First-principles data

DFT (r2SCAN) run on Ba2IrCuGa6 (R-3m), 193Ir Mössbauer parameters finished: electric quadrupole splitting at the iridium nucleus = 1.33 mm/s, Ir-site Vzz = 8.62 ×10²¹ V/m², Ir quadrupolar asymmetry parameter ηQ = 0.01